Computed values

When the gas-phase dissociative electron attachment e⁻ + GeCl2(OMe) → GeCl2⁻ + OCH3 is calculated with CCSD(T)//ωB97X-D3(BJ) (remark: not checked against measurements), the thermodynamic threshold (T = 0 K) is 0.32 eV. We ran one-shot HSE06 on r2SCAN+rVV10 orbitals and geometries on a free-standing wurtzite (P6_3mc) AlN(0001) slab with 4 cation layers (bare, faces named by its polarization as cut) (remark: not checked against measurements; the film left that phase as it relaxed, and what it became depends on the search) and found that its slab energy in excess of the bulk crystal divided by the total area of both surfaces is 2.199 J/m² and its E − E_bulk(wurtzite, P63mc) is 571.7 meV per cation. When diffusion of subsurface B toward the Si-terminated CoSi₂(111) surface (2.0 B/nm², subsurface (≤ 2.58 Å deep) → surface, most stable site of each) is calculated with BEEF-vdW + harmonic transition-state theory on rescaled rev-vdW-DF2 geometries and vibrations (remark: not checked against measurements; the thin clean slab is slightly more stable with its upper planes slid; metastable, as a structure with a displaced host atom lies over 1 eV lower), the decimal logarithm of the rate constant k in reciprocal seconds at 200 °C is 9.5, the decimal logarithm of the rate constant k in reciprocal seconds at 300 °C is 10.1 and the decimal logarithm of the rate constant k in reciprocal seconds at 400 °C is 10.5. When c-[C(CHC)CH(O)CHCHCHCH]* + O* → c-[C(CHC)CH(O)CHCCHCH]* + OH* on Ru(101̄1) is calculated with rev-vdW-DF2 (remark: not checked against measurements), the ΔE_rxn (species adsorbed separately) is 0.53 eV.